compound, symmetry, system, theory, remark, result
HfF4 (amorphous), -, "ligand transfer F* + CCl4 → Cl* + CFCl3, which hands Cl to a top Hf atom (originally bonded to 6 F), 1.39 nm² cell", transition-state theory on rev-vdW-DF2//r²SCAN+rVV10, r2SCAN+rVV10 missed its lab check on barriers; one site of one small amorphous model; the saddle may be that of another motion, "log10 of the rate of crossing the barrier in s⁻¹ (from the gas at 1 Torr, per free site, 150 °C) -2.0; log10 of the rate of crossing the barrier in s⁻¹ (from the gas at 1 Torr, per free site, 250 °C) -1.3; log10 of the rate of crossing the barrier in s⁻¹ (from the gas at 1 Torr, per free site, 350 °C) -0.9; log10 of the rate constant of crossing the barrier in s⁻¹ (from the adsorbed state, 150 °C) 5.6; log10 of the rate constant of crossing the barrier in s⁻¹ (from the adsorbed state, 250 °C) 6.8; log10 of the rate constant of crossing the barrier in s⁻¹ (from the adsorbed state, 350 °C) 7.7"
4-atom tin nucleus on clean WC(0001) (W-terminated), -, unreacted with the surface, RPBE, "the same calculation in r2SCAN+rVV10 missed its lab check; a larger cell may hold a lower, longer shape", energy of the heaped or upright form less the flat-lying form 1.28 eV
"three-pulse thermal ALD process for Ti5Si3 with TiCl4 first, SiH4 second and H2 third on Si- and Ti-co-terminated Ti5Si3(0001)", -, "doses: 10 Pa for 2 s then 100 Pa for 10 s then 100 Pa for 10 s, with 5 s purges", a mean-field microkinetic model on rev-vdW-DF2 (worse than guessing on published processes), "this model missed its lab check; some by-products' volatility is assumed; no growth of Ti5Si3, with solid TiH2 favoured; that may be false, as this functional puts deposition too far uphill", net Si growth per cycle (100 °C) 0.00 atoms/nm²; net Ti growth per cycle (100 °C) 0.00 atoms/nm²
•Ga≡N3 defect near the interface of SiO2 on polar-face Al0.25Ga0.75N, -, "0.6 Å into the Al0.25Ga0.75N from interface 1, the metal face, (0001), of Al0.25Ga0.75N against SiO2, total charge 0, reaction: among the atoms of Ga• + HCl, a step that breaks Ga-Cl, Ga-H, Ga-O and Cl-H and forms Al-Cl and O-H", LC-ωPBE + transition-state theory with a kT/h prefactor, one path at one site in one model; a more direct path may be much lower; not checked against measurements, log10 of the zero-point-corrected reverse rate per second (at 125 °C) 2.7; log10 of the zero-point-corrected reverse rate per second (at 400 °C) 7.1
the gas-phase abstraction Co(Me-amd)2 + H → Co(CH3NC(CH3)NCH2)(Me-amd) + H2, -, "Me-amd: N,N'-dimethylacetamidinate", PBE0-D3(BJ)//ωB97X-D3(BJ), the same calculation in ωB97M-V missed its lab check on transition metals' reaction enthalpies; spin-contaminated, reaction enthalpy at 298 K -72.7 kJ/mol
nitrogen substituting for oxygen near the interface of amorphous HfO2 on amorphous InGa3Zn2O8, -, "1.9 Å into the amorphous HfO2 from interface 1, at a site bonded to 3 Hf + 1 Zn", TASK, one site in one model; a metastable level in HSE06; includes a wider rearrangement of the stack; not converged with the cell's size; the same calculation in HSE06 missed its lab check, transition level above valence band of amorphous InGa3Zn2O8 (+4/+3) 2.35 eV; transition level above valence band of amorphous InGa3Zn2O8 (+3/+2) 2.34 eV
amorphous Ta3N5, -, "reaction Ta-N + NH3 → Ta-NH2 + H-N of one molecule with one Ta-N bond, mean over 3 typical bonds", PBE0-D3(BJ) on r²SCAN+rVV10 geometries, the same calculation in r2SCAN+rVV10 missed its lab check on reaction energies; a learned potential made the glass; the search is unsure in glasses with a metal; at some sites the attacked bond doesn't fully break; at some sites the search may have missed a lower form, "reaction energy (from the free gas and the empty glass, negative if favourable) 1.18 eV"
F-decorated V_N near the interface between SiO2 and GaN(1-100), -, 0.5 Å into the GaN from interface 1, HSE06, one site in one model; includes a wider rearrangement of the stack; the carrier is trapped on other atoms nearby; not checked against measurements, binding energy (positive if bound) relative to a free F atom (charge 0 before and after) 5.20 eV
a-InGaZnO (In:Ga:Zn = 4:1:1), -, "Ga atom (neighbours O at 1.83, 1.89 and 1.91 Å; H at 1.60 Å; nearest metal Zn at 2.84 Å; 1.6 Å from the defect) at interstitial H (charge -1; as H on metal; nearest metals Ga at 1.6 Å, Zn at 1.8 Å, In at 2.5 Å, Zn at 2.7 Å and Ga at 3.1 Å)", r²SCAN ΔSCF, "not checked against measurements; a learned potential made the glass; usually not the lowest form at this charge; includes a lasting rearrangement of the glass; without the cell's charged background, about 0.2 eV higher per unit of positive charge", core-level Ga 2p binding-energy shift (relative to its element's mean in the defect-free film) -0.03 eV
MgAl2O4, "Fd-3m, #227", "spinel structure, in shear on (111) along [11-2], other stresses relaxed", RPBE, the same calculation in r2SCAN missed its lab check; in r2SCAN an instability sets in before the peak, ideal shear strength (first peak of the true stress) 20.2 GPa
Ta2C, P-3m1, "La migration by the vacancy mechanism, on Ta's site, paired with a vacancy of Ta", RPBE on r²SCAN geometries, the same calculation in r2SCAN missed its lab check, activation energy of diffusion at a fixed vacancy concentration 2.08 eV
amorphous GaZnO_x (Ga/Zn = 1/5), -, "O atom (bonded to 2 Ga and 1 Zn; 3.72 Å from the defect) at an O vacancy (charge +2; the missing O was bonded to 1 Ga and 3 Zn; nearest metals Zn at 2.2 Å, Zn at 2.4 Å, Zn at 2.8 Å, Ga at 2.9 Å and Ga at 3.1 Å)", HSE06 on r²SCAN geometries, such values missed their lab check; a learned potential made the glass; includes a lasting rearrangement of the glass, quadrupole coupling C_Q of ¹⁷O 5.34 MHz
Mo2C, "Pbcn, #60", "titanium diffusion via vacancies, on Mo's site, paired with a vacancy of Mo, axes a < c < b", PBEsol on r²SCAN geometries, not checked against measurements; activation energies built on it missed their lab check, migration barrier (along [100]) 2.78 eV; upper bound on the migration barrier (within the (010) plane) 2.85 eV; upper bound on the migration barrier (in all three dimensions) 2.85 eV; top of the highest hop in which the guest moves (above the lowest guest-vacancy pair) 2.73 eV
amorphous GaZnO_x (Ga/Zn = 5/1), -, "Ga atom (bonded to 4 O; 2.88 Å from the defect) at an O vacancy holding one H (charge +1; as H on metal; the missing O was bonded to 2 Ga and 1 Zn; nearest metals Ga at 1.8 Å, Ga at 2.2 Å, Zn at 2.4 Å, Ga at 2.9 Å and Ga at 3.1 Å)", r2SCAN, such values missed their lab check; a learned potential made the glass, quadrupole coupling C_Q of ⁷¹Ga 17.2 MHz; field-gradient asymmetry η 0.25
"ZrF4* + SiH3* → ZrF3* + SiH3F* on Si-terminated ZrSi2(021), indexed in the c < a < b setting", -, -, r²SCAN+rVV10//rev-vdW-DF2, "the same calculation in rev-vdW-DF2 missed its lab check; the saddle is only one stage's, and another may be higher; DFT didn't follow the whole path", activation barrier from the separately adsorbed reactants 1.38 eV
α-cristobalite SiO2(101) slab bearing 4.9 single silanols (≡Si-OH) per square nanometer of surface, -, "band of the Si-O stretch of OH bonded to Si (mixed with the bend of OH bonded to Si; motion of the slab's own bonds; one mode per cell) at the reacting site before the step O-Hf(OMe)3* + H2S → O-Hf(OMe)2(SH)* + MeOH (earlier: Hf(OMe)4 monomer binds at O-H and loses OMe as MeOH), 1.6 nm² cell", r²SCAN+rVV10, such values missed their lab check in r2SCAN+rVV10, harmonic wavenumber 999 cm-1